Simulation summary

| compound | method | remark | result |
|---|---|---|---|
| tetragonal HfO2(101) on Bi2Te2S(0001) | r²SCAN+rVV10 | - | work per unit area to separate the interface into two free surfaces 0.39 J/m^2; shortest film–substrate distance 2.97 Å; interfacial dipole 0.29 eV |
| RbNdS2(0001) on cubic HfO2(111) | r²SCAN+rVV10 | - | work per unit area to separate the interface into two free surfaces 0.18 J/m^2; shortest film–substrate distance 3.00 Å; interfacial dipole -0.83 eV |
| Zn(0001) in contact with MgF2(110) | r²SCAN+rVV10 | this method failed a lab check: a work of adhesion's change between two substrates | reversible work per unit area to separate the interface into two free surfaces 0.38 J/m^2; Wad (capped at 2γ_metal) 0.38 J/m^2; contact angle (CA) 110 deg |
| Nb(110) in contact with ThO2(111) | r²SCAN+rVV10 | this method failed a lab check: a work of adhesion's change between two substrates | reversible work per unit area to separate the interface into two free surfaces 1.52 J/m^2; Wad (capped at 2γ_metal) 1.52 J/m^2; contact angle (CA) 113 deg |
| Ni(001) on Nb2O5(100) (B-type pentoxide structure) | r²SCAN+rVV10 | this method failed a lab check: a work of adhesion's change between two substrates | reversible work per unit area to separate the interface into two free surfaces 1.47 J/m^2; Wad (capped at 2γ_metal) 1.47 J/m^2; contact angle (CA) 120 deg |
| Sr3SnO(110) on cubic LaAlO3(110) | r²SCAN+rVV10 | this method failed a lab check: work of separation | work per unit area to separate the interface into two free surfaces 0.92 J/m^2 |
| NdCd(110) on CuTe(001) | r²SCAN+rVV10 | - | work per unit area to separate the interface into two free surfaces 1.52 J/m^2; shortest film–substrate distance 2.85 Å; contact potential difference (CPD) -1.18 eV |
| AlB2-type YSi2(10-10) on CaHI(001) | r²SCAN+rVV10 | this method failed a lab check: work of separation | work per unit area to separate the interface into two free surfaces 0.35 J/m^2 |
| MgO(100) on LaYO3(100) | r²SCAN+rVV10 | - | work per unit area to separate the interface into two free surfaces 0.86 J/m^2; shortest film–substrate distance 2.07 Å; interfacial dipole -0.04 eV |
| cubic ZnS(100) on CuCl(100), coincidence cell 2 | r²SCAN+rVV10 | - | reversible work per unit area to separate the interface into two free surfaces 1.66 J/m^2; shortest cross-interface distance d_min 2.18 Å; interfacial dipole 0.37 eV |
| ZrSi2(001) on Y2O3(110) | r²SCAN+rVV10 | this method failed a lab check: work of separation | work per unit area to separate the interface into two free surfaces 1.47 J/m^2 |
| In(101) on W2B(101) (CuAl2 structure) | r²SCAN+rVV10 | - | reversible work per unit area to separate the interface into two free surfaces 2.88 J/m^2; Wad (capped at 2γ_metal) 1.03 J/m^2; contact angle (CA) 0 deg; film–substrate separation 1.99 Å |
| Ia-3 Tm2O3(110) on F-43m InP(110) | r²SCAN+rVV10 | - | work per unit area to separate the interface into two free surfaces 0.75 J/m^2; shortest film–substrate distance 2.18 Å; interfacial dipole -1.62 eV |
| LuNiSb(110) on RbHoSe2(10-14) | r²SCAN+rVV10 | - | work per unit area to separate the interface into two free surfaces 0.76 J/m^2; shortest film–substrate distance 2.84 Å; interfacial dipole 0.66 eV |
| W2B(101) on ZnTe(110) | r²SCAN+rVV10 | this method failed a lab check: work of separation | work per unit area to separate the interface into two free surfaces 1.99 J/m^2 |
| TlInTe2(110) on monoclinic HfO2(11-1) | r²SCAN+rVV10 | - | work per unit area to separate the interface into two free surfaces 0.47 J/m^2; shortest film–substrate distance 2.62 Å; interfacial dipole -0.43 eV |